{"formula": "α-cristobalite SiO2(101) surface with 4.9 single silanol groups per nm²", "case": "C atom (in C12H15HfS; bonded to H, 2 C and Hf; one of 8 alike) of the adsorbed product of the step O-Hf(MeCp)2(OMe)* + H2S → O-Hf(MeCp)2(SH)* + MeOH (earlier: Hf(MeCp)2Me(OMe) binds at O-H and loses Me as CH4), coverage = 0.61/nm2", "xc": "r2SCAN ΔSCF on r2SCAN+rVV10 geometries", "remark": "its lab check passed, but had no case like this; the product may have lower forms", "core-level C 1s binding energy (from the vacuum level of the adsorbate-free surface, calibrated to one measured line) [eV]": 290.19}